Computed values

- Mo in No. 229, iodine atoms randomly occupying molybdenum lattice sites, 6.0 defects per 100 lattice sites: DFT (PBEsol) root-mean-square displacement of atoms from their ideal lattice positions 0.07 Å, maximum principal strain across cells, referenced to the volume-matched perfect crystal, with an uncertainty of up to 2 percentage points 0.2 %
- Ir in No. 225, sulfur atoms randomly occupying iridium lattice sites, 2.9 defects per 100 lattice sites: DFT (PBEsol) (remark: not fully relaxed) root-mean-square displacement of atoms from their ideal lattice positions 0.10 Å, maximum principal strain across cells, referenced to the volume-matched perfect crystal, with an uncertainty of up to 2 percentage points 0.1 %
- W in No. 229, platinum atoms randomly occupying tungsten lattice sites, 3.0 defects per 100 lattice sites: DFT (PBEsol) root-mean-square displacement of atoms from their ideal lattice positions 0.03 Å, maximum principal strain across cells, referenced to the volume-matched perfect crystal, with an uncertainty of up to 2 percentage points 0.1 %